Task: estimate the LDA result for the (001) face of cubic ZrOS (8.6 Å film).
Answer: valence band maximum below the vacuum level 5.14 eV

Q: What does PBE0+D3(BJ)-ATM give for the (11-20) surface of CdZn3O4 (P3m1) (8.4 Å film)?
A: The valence band maximum below the vacuum level is 7.16 eV.

Task: estimate the PBEsol result for the (11-20) face of Ga2NAs (P3m1) (3.6 Å film).
Answer: valence band maximum below the vacuum level 5.32 eV

Task: estimate the r2SCAN result for the (11-20) face of AuAlTe2 (P3m1) (6.6 Å film).
Answer: valence band maximum below the vacuum level 5.29 eV

Q: What does PBEsol+D3(BJ) give for the (001) face of GeSiO4 (P21/c) (9.3 Å film)?
A: The valence band maximum below the vacuum level is 7.17 eV.

Task: estimate the PBEsol result for the (11-20) face of GePbCSn (R3m) (4.1 Å film).
Answer: valence band maximum below the vacuum level 4.57 eV

Task: estimate the PBE result for the (11-20) face of Cd2HgZn2S5 (R3m) (6.1 Å film).
Answer: valence band maximum below the vacuum level 5.89 eV

Task: estimate the AM05 result for the (001) face of GaAlS3 (C2/m) (20.3 Å film).
Answer: valence band maximum below the vacuum level 6.25 eV

Task: estimate the PBEsol result for a (001) film of HfO2 (about 10 Å thick, with Se for the outermost O).
Answer: valence band maximum below the vacuum level 6.26 eV

Task: estimate the PBE result for the (010) face of Rh2O3(II)-type In2O3 (8.4 Å film).
Answer: valence band maximum below the vacuum level 6.30 eV
As measured, In2O3 (Ia-3) has an ionisation energy of 8.15 eV.

Task: estimate the PBE result for the (001) face of karrooite (MgTi2O5) (Cmcm) (10.1 Å film).
Answer: valence band maximum below the vacuum level 6.13 eV

Task: estimate the PBEsol result for the (11-20) face of wurtzite AlN (9.4 Å film).
Answer: valence band maximum below the vacuum level 5.89 eV
As measured, AlN (P63mc) has an ionisation energy of 9.5 eV (air-exposed epitaxial film, unchanged after sputter and anneal, synchrotron ARUPS).

Q: What does PBEsol give for the (10-10) face of AgLiCl2 (R-3m) (5.4 Å film)?
A: The valence band maximum below the vacuum level is 6.02 eV.

Task: estimate the HSE06@PBE result for the (110) surface of fergusonite YNbO4 (C2/c) (4.8 Å film).
Answer: valence band maximum below the vacuum level 7.38 eV

Task: estimate the HSE06 result for a two-dimensional (2D) nanosheet of delta-GaSe (1 layer).
Answer: valence band maximum below the vacuum level 6.34 eV
Experiment gives GaSe (phase not stated) an ionisation energy of 5.4 eV.

Q: What does LDA give for the (110) face of Pb2TeS (P4/mmm) (6.3 Å film)?
A: The valence band maximum below the vacuum level is 4.55 eV.